one-shot HSE06 on r2SCAN+rVV10 orbitals and geometries run on a Wulff-shaped particle of tetragonal (P42/nmc) HfO2, with water at a chemical potential of -1.0 eV from a free molecule's energy at 0 K, from bulk and surface energies alone (remark: the same calculation in r2SCAN+rVV10 missed its lab check; rough under about 2 nm) finished: equivalent sphere diameter below which it is more stable than the monoclinic (P21/c) phase (at that phase's density) = 0.52 nm